Computed values

Formula & Case & Method & Remark & Result \\
\hline
cadmium-doped InAs (F-43m) with a dopant concentration of 2.8×10²⁰ atoms/cm³ (1.56% of the indium replaced) & periodic array of neutral dopants, at the undoped r2SCAN+rVV10 lattice, no spin-orbit coupling & LAK on r2SCAN geometries & the same calculation in HSE06 missed its lab check & calculated doped-minus-undoped band gap difference using the host-like band edges -0.016 eV \\
dissociation of adsorbed HCOOH into adsorbed HCOO and H on Cl-precovered Mo(110) (8.9 Cl atoms per nm²) & 1.12 nm² cell & RPBE//rev-vdW-DF2 & not checked against measurements; the layer rearranges into a higher form than its reference, and a lower one may exist & reaction energy with each species adsorbed separately 0.84 eV \\
In-Ga-O in the amorphous phase (In:Ga at. ratio 1:2) & O atom (bonded to 2 In and 2 Ga; 2.90 Å from the defect) at interstitial H (charge -1; as a hydroxyl; nearest metals In at 2.6 Å, In at 2.8 Å, Ga at 2.9 Å, Ga at 3.0 Å and Ga at 3.4 Å) & LAK on r2SCAN geometries & such values missed their lab check; a learned potential made the glass; metals trap two of the electrons, and in HSE06 such forms are almost never as stable as charge +1; the sign means little, as η is near 1 & ¹⁷O quadrupole coupling constant (C_Q) 1.74 MHz \\
pristine β-Ga$_{2}$O$_{3}$(010) & Cl atom (bonded to 2 Ga of the surface) of the adsorbed product of the step HfCl4 → HfCl3* + Cl*, coverage 0.73 per nm² & PBEsol ΔSCF on r2SCAN+rVV10 geometries & its lab check passed, but had no case like this; the surface is metastable, as it has a lower form; the product may have lower forms & Cl 2p3/2 BE (vs. E$_{vac}$ of the adsorbate-free surface, one-point calibration to experiment) 205.36 eV \\